Computed values

Calculations on CsLaO₂ (space group P6₃/mmc, #194) with r2SCAN meta-GGA yield a mean Cs Bader volume of 31.6 Å3, a mean La Bader volume of 19.5 Å3 and a mean O Bader volume of 16.7 Å3.

With r²SCAN+rVV10, we obtain for KHgPaCl₆ (space group P-31c, #163) a mean K Bader volume of 22.8 Å3, a mean Hg Bader volume of 42.2 Å3, a mean Pa Bader volume of 17.7 Å3 and a mean Cl Bader volume of 34.7 Å3.